DFT results

crystal & space group & system & theory & remark & result \\
\hline
CrTiCa2O6 & I4/mmm & - & r2SCAN & - & max. atomic spin moment ms 1.910 Bohr magnetons \\
CaLiP & P-62m & - & r2SCAN & - & calculated direct band gap 1.778 eV \\
InBPAs & Pmm2 & - & PBEsol & - & theoretical density 5.140 g/cm3; average nearest-neighbor distance 2.196 angstrom; unit-cell parameter a 3.584 angstrom; b lattice parameter 3.687 angstrom; unit cell dimension c 5.661 angstrom; ⟨dNN⟩ (B site, 4-fold coordination) 2.112 angstrom \\
WHfO4 & Cmmm & -1% biaxial strain in the (001) plane & BLYP & - & V/N 12 Å^3/atom \\
Ti4MoN5 & R-3m & - & SCAN & doubtful: it includes the strain energy of another functional's geometry & ΔEf -1.6 eV per atom \\
SbBP2 & P3m1 & - & PBE+D3(BJ) & - & density of states N(E) averaged over approximately EF ± 0.4 eV 0.220 states/eV per atom \\
BiAg3 & Pm-3m & - & LDA & - & V/N 19 Å^3/atom \\
Ga2Pt3La & P6/mmm & +3% biaxial strain in the (0001) plane & r2SCAN & - & V/N 19 Å^3/atom \\